Formula, Case, Method, Spin population summed over all Mg atoms [electrons], Spin population summed over all O atoms [electrons], Spin population summed over all Tc atoms [electrons]
rock-salt MgO, "Tc(Mg) center, q = +2, S = 3/2, near-Oh symmetry", r2SCAN on HSE06 geometries, 0.03, 0.66, 2.31